Y₄PtGa₃ [#8] / r²SCAN / density of states within about 0.4 eV of the Fermi level 0.693 states/eV per atom
CaPd4Ge2 [P42/mnm] / MS0 / density of states within about 0.4 eV of the Fermi level 0.443 states/eV per atom
PtPdAuBi [#216], substitutional Mg on the Bi site, 1 in every 8 substituted / r²SCAN / density of states within about 0.4 eV of the Fermi level 0.392 states/eV per atom
WCo₂Al [#123], substitutional Ti on the W site, 1 in every 8 substituted / r²SCAN+SOC / density of states within about 0.4 eV of the Fermi level 0.490 states/eV per atom
MgY₂Ag [#225], substitutional Au on the Ag site, 1 in every 8 substituted / HISS / density of states within about 0.4 eV of the Fermi level 0.629 states/eV per atom
LaTi₃O₇ [#11], substitutional N on the O site (site 5 of 7), 1 in every 28 substituted / mBEEF (remark: doubtful: a missing or small moment may come from starting with too little spin, or none) / density of states within about 0.4 eV of the Fermi level 0.215 states/eV per atom
L12 VPd₃ / HSE / density of states within about 0.4 eV of the Fermi level 0.778 states/eV per atom / spin polarisation near the Fermi level 32.60 % / largest spin moment on one atom 2.196 μB
YPd6Ga4 [P-6m2] / HSE / density of states within about 0.4 eV of the Fermi level 0.336 states/eV per atom
Fe4Co5Ni7 [P2/m], neutral Fe-on-Ni antisite (site 4 of 4), 32-atom cell / r²SCAN / density of states within about 0.4 eV of the Fermi level 0.669 states/eV per atom / spin polarisation near the Fermi level -61.07 % / net spin moment of the cell 52.66 μB / largest spin moment on one atom 3.052 μB
Ba₂Au₃Ga₄Ge [#115] / r²SCAN / density of states within about 0.4 eV of the Fermi level 0.467 states/eV per atom
Hf₄RhZn [#123], substitutional Ti on the Hf site (13-fold site), 1 in every 16 substituted / HSE / density of states within about 0.4 eV of the Fermi level 0.474 states/eV per atom
Mn₄AuC₂As [#187], substitutional Ti on the Mn site (site 1 of 2), 1 in every 16 substituted / HSE / density of states within about 0.4 eV of the Fermi level 0.355 states/eV per atom / spin polarisation near the Fermi level -15.94 % / net spin moment of the cell 44.72 μB / largest spin moment on one atom 3.333 μB